{"compound": "LaBAs2", "space_group": "I-42d", "method": "r²SCAN", "calculated VBM–CBM gap [eV]": 0.00}
{"compound": "CuScTe2", "space_group": "P3m1", "method": "r²SCAN", "conduction-band effective mass [m₀]": 0.72}
{"compound": "ordered CuPSe0.5S0.5", "space_group": "Cc", "method": "r²SCAN", "density [g cm⁻³]": 4.57, "decomposition energy ΔEd (compound minus competing phases) [meV/atom]": 20, "E_coh [eV/atom]": 3.57}
{"compound": "boron trisulfide", "space_group": "P21/c", "experimental value": "B2S3 (phase not stated): band gap 3.7 eV", "method": "HSE06", "calculated VBM–CBM gap [eV]": 2.87}
{"compound": "KNa2(IO3)3", "space_group": "P3c1", "method": "r²SCAN", "maximum thickness-mode coupling k_t² for longitudinal bulk acoustic waves [%]": 33.9, "maximum longitudinal piezoelectric strain coefficient [pC/N]": 38.1, "highest longitudinal piezoelectric stress constant [C/m2]": 1.12, "maximum effective transverse piezoelectric coefficient e31,f [C/m2]": 0.38, "piezoelectric voltage coefficient g33 along the direction of its maximum [mV m/N]": 356.5, "maximum energy harvesting figure of merit e31,f²/ε [GPa]": 1.4}
{"compound": "BC2N", "space_group": "Amm2", "experimental value": "BC2N (phase not stated): band gap 2.0 eV", "method": "HSE06", "calculated VBM–CBM gap [eV]": 1.55}
{"compound": "Cs4Ag3AuI8", "space_group": "P1", "method": "r2SCAN+rVV10", "magnetization M [μB per atom]": 0.00}
{"compound": "silicon(IV) oxide", "space_group": "C2/m", "experimental value": "SiO2 (amorphous): static permittivity 3.9 (298 K)", "method": "r2SCAN+rVV10", "total (electronic + ionic) dielectric constant": 4.4}
{"compound": "WFeP2", "space_group": "P63/mmc", "method": "r²SCAN", "max. atomic moment [μ_B]": 1.79, "magnetization [T]": 0.00, "abs((N_↑ − N_↓)/(N_↑ + N_↓)) at EF [%]": 0.0, "energy advantage of parallel spin alignment over the best alternative arrangement [meV per magnetic atom]": -13}
{"compound": "yttrium hypocarbide", "space_group": "R-3m", "system": "wavelength: 633, thickness: 10", "method": "GGA-PBEsol", "minimum principal-axis plasma energy ħω_p,min [eV]": 1.72, "reflectance (633 nm) [%]": 40, "localized surface plasmon resonance quality factor −ε1/ε2 at 633 nm": 0.00, "CIE 1976 lightness (L*)": 63, "CIELAB a*": 10, "b* value": 1}
{"compound": "MnBr3", "space_group": "P31", "method": "HSE06", "calculated minimum direct band gap [eV]": 1.02}
{"compound": "CdZr(BO3)2", "space_group": "R-3", "method": "DD-r2SCANH with spin-orbit coupling", "DD-r²SCANH direct–fundamental gap difference Eg,dir − Eg [eV]": 0.26}
{"compound": "LiBiO2", "space_group": "Ibam", "method": "an optimally tuned hybrid (PBE-based, with a spin-orbit correction)", "calculated direct–fundamental bandgap difference (optimally tuned hybrid functional) [eV]": 0.00}
{"compound": "ScBeSi", "space_group": "P-6m2", "method": "r²SCAN", "magnetization M [μB per atom]": 0.00}
{"compound": "K3CoO4", "space_group": "I-42m", "method": "r2SCAN+U", "mean atomic volume [Å3/atom]": 18.0}
{"compound": "Zn3Mo4S8Cl6", "space_group": "P312", "method": "r2SCAN+rVV10 with independent particles and HSE06's gap, at 589 nm", "birefringence at 589 nm (if below the direct band gap)": 0.981, "n at 589 nm (for ħω < direct Eg)": 3.14}